Simulation summary

At the r²SCAN molecular dynamics level, one impact of a neutral 25 eV Ne atom on bare Si(100)-p(2×2) surface with asymmetric dimers (θi = 0° from the normal, aim point 0.1 Å off the topmost Si, impact parameter b = 0.10 Å (top Si) and 1.82 Å (Si, 1.4 Å deep), T_slab = 0 K) (remark: not checked against measurements; the slab is thin for this impact; one trajectory, not a mean) shows a final kinetic energy of the scattered Ne atom of 0.90 eV, a fraction of incident energy retained by the reflected Ne of 3.6 %, a final polar angle of the scattered Ne atom relative to the surface normal of 33 ° and a scattering angle of reflected Ne relative to the incident direction of 147 °.